formula  symmetry  system  theory  result  measured
BaRhO3 (barium rhodate)  Pm-3m  -  DFT-PBEsol  crystal density 7.54 g/cm^3; electronic density of states at the Fermi level N(E_F) 0.91 per eV per atom  -
Mo3TeSe3  R-3  -  r²SCAN+rVV10  crystal density 7.01 g/cm^3; formation energy ΔE_cp relative to the most competing phases 39 meV atom⁻¹; atomization energy per atom 4.61 eV atom⁻¹; electronic density of states at the Fermi level N(E_F) 0.54 per eV per atom  -
Mn2AlOsO6  R3  -  r²SCAN+U  crystal density 6.85 g/cm^3  -
Eu2MgPBr3  P-3m1  -  r²SCAN+rVV10  crystal density 4.70 g/cm^3; formation energy ΔE_cp relative to the most competing phases 48 meV atom⁻¹; atomization energy per atom 3.95 eV atom⁻¹  -
Lu5Y2Ir2S2  Imm2  -  DFT-PBE  crystal density 9.86 g/cm^3; formation energy ΔE_cp relative to the most competing phases 87 meV atom⁻¹; atomization energy per atom 5.63 eV atom⁻¹; electronic density of states at the Fermi level N(E_F) 0.49 per eV per atom  -
FeVSiO5  C2/c  -  PBE+U  crystal density 3.86 g/cm^3  -
LiVO3 (lithium metavanadate)  Ama2  -  r²SCAN+rVV10  crystal density 2.74 g/cm^3; atomization energy per atom 5.51 eV atom⁻¹  LiVO3 (C2/c): density 3.005 g/cm³ (single crystal, Archimedes)
Ge  R-3m  -  DFT-r2SCAN  crystal density 5.31 g/cm^3; formation energy ΔE_cp relative to the most competing phases 65 meV atom⁻¹; atomization energy per atom 3.81 eV atom⁻¹; electronic density of states at the Fermi level N(E_F) 0.14 per eV per atom  Ge (Fd-3m): cohesive energy 372 kJ/mol (bulk heat of sublimation); Ge (cubic, Fd-3m): density 5.323 g/cm³ (298 K)
ordered Zr0.2Ti0.8N  I4/m  -  DFT-r2SCAN  crystal density 5.82 g/cm^3; atomization energy per atom 6.73 eV atom⁻¹; electronic density of states at the Fermi level N(E_F) 0.431 per eV per atom  -
NbXeIBr4  P-1  spin polarisation off  r²SCAN+rVV10  crystal density 4.38 g/cm^3; atomization energy per atom 2.81 eV atom⁻¹  -
inverse spinel copper ferrite  Imma  -  r²SCAN+U  crystal density 5.35 g/cm^3; formation energy ΔE_cp relative to the most competing phases 41 meV atom⁻¹  CuFe2O4 (spinel, I41/amd): density 5.35 g/cm³ (slow-cooled)
V3Sn2Se2  C2  -  DFT-r2SCAN  crystal density 6.62 g/cm^3; formation energy ΔE_cp relative to the most competing phases 237 meV atom⁻¹; atomization energy per atom 4.06 eV atom⁻¹  -
α-tin selenide  -  -  DFT-PBE  crystal density 5.80 g/cm^3; formation energy ΔE_cp relative to the most competing phases -102 meV atom⁻¹; atomization energy per atom 3.33 eV atom⁻¹  density 6.18 g/cm³ (orthorhombic), cohesive energy 619 kJ/mol (heats of formation)
TmCuTeS  P2_1/c  -  DFT-r2SCAN  crystal density 7.69 g/cm^3; formation energy ΔE_cp relative to the most competing phases 70 meV atom⁻¹  -
RbInP2O7 (rubidium indium pyrophosphate)  P2_1/c  -  DFT-r2SCAN  crystal density 3.82 g/cm^3; formation energy ΔE_cp relative to the most competing phases -48 meV atom⁻¹; atomization energy per atom 5.10 eV atom⁻¹  -
KOsO3  R-3  -  DFT-r2SCAN  crystal density 6.23 g/cm^3; atomization energy per atom 4.84 eV atom⁻¹  -
Sr2CrWO6  I4/m  -  DFT-r2SCAN  crystal density 7.02 g/cm^3; atomization energy per atom 6.03 eV atom⁻¹; electronic density of states at the Fermi level N(E_F) 0.16 per eV per atom  -
Li5Cu2Al  P4mm  -  DFT-PBE  crystal density 2.47 g/cm^3; formation energy ΔE_cp relative to the most competing phases 16 meV atom⁻¹; atomization energy per atom 2.41 eV atom⁻¹; electronic density of states at the Fermi level N(E_F) 0.38 per eV per atom  -
Co2V3O5(OH)3  R3  -  DFT-r2SCAN  crystal density 4.50 g/cm^3; formation energy ΔE_cp relative to the most competing phases 73 meV atom⁻¹; atomization energy per atom 5.12 eV atom⁻¹  -
VW4SiB2  I4/mcm  -  DFT-r2SCAN  crystal density 14.23 g/cm^3; atomization energy per atom 7.16 eV atom⁻¹; electronic density of states at the Fermi level N(E_F) 0.48 per eV per atom  -
ordered AuI0.5Br0.5  P4_2cm  -  r²SCAN+rVV10  crystal density 8.44 g/cm^3; formation energy ΔE_cp relative to the most competing phases 5 meV atom⁻¹; atomization energy per atom 2.71 eV atom⁻¹  -
Rb3K5O4  Cm  -  DFT-r2SCAN  crystal density 3.09 g/cm^3; atomization energy per atom 2.61 eV atom⁻¹  -
Ba2Co2O5  Cc  -  r²SCAN+U  crystal density 5.57 g/cm^3  -
SrBe2Sb2  P-3m1  -  DFT-r2SCAN  crystal density 4.87 g/cm^3; formation energy ΔE_cp relative to the most competing phases 79 meV atom⁻¹; atomization energy per atom 3.30 eV atom⁻¹  -